DFT results

interstitial O near SiO2 on Si-strained Si0.75Ge0.25(001), on the a-SiO2 side, 2.4 Å from interface 1, bonds to Si: 2 at charge 0, 2 at charge -2 | TASK (remark: one site in one model; the defect moves or rebonds away from this site; its depth differs with its charge; the same calculation in HSE06 missed its lab check) | Fermi level position above the Si0.75Ge0.25 VBM where the stable charge state changes between -1 and -2: 0.22 eV